DFT results

Formula & Symmetry & Case & Functional & Result \\
\hline
Ti₂BaAs₂O & P4/mmm & - & r2SCAN & formation energy per atom -1.81 eV per atom \\
Co₂W₃SiC & Fd3̄m & - & r2SCAN & net spin moment 0.44 μB/atom \\
RbCu9HgMnSb4S13 & P1 & - & HSE06 & atomic volume 21.5 Å³/atom \\
ZrPbCa₂O₆ & P2₁/c & (100) slab & r2SCAN & valence band maximum below the vacuum level 6.24 eV \\
CoNi12Ga2Sb & P4/mmm & (100) surface & r2SCAN & specific surface energy 2.17 J/m2 \\
MoSrN₂ & P6₃/mmc & (101̄2) slab & r2SCAN & specific surface energy 1.08 J/m2 \\
IrScCa & P4/nmm & - & r2SCAN & net spin moment 0.00 μB/atom \\
LiNbWO6 & P-421m & - & r2SCAN & formation energy per atom -2.58 eV per atom \\